DFT results

compound, symmetry, system, functional, remark, substitutional energy [eV]
MgLa2Ir3Ge4, P-4m2, "Cd substituting for Mg, 1 in 4", r2SCAN meta-GGA, -, 0.59
SrHfZr₂N₄ (strontium hafnium zirconium nitride), "R3m, No. 160", "Zr-site Ti (site 2 of 2), substituted fraction x = 1/8", r2SCAN+SOC, doubtful: it includes the strain energy of another functional's geometry, 0.67
Ca₃Al₂P₄ (calcium aluminum phosphide), "C2/c, No. 15", "Al-site Pb, substituted fraction x = 1/8", N12, doubtful: it includes the strain energy of another functional's geometry, 3.00
YCuSnS3, Ama2, "Cd substituting for Cu, 1 in 6", HSE06 hybrid DFT, -, 1.63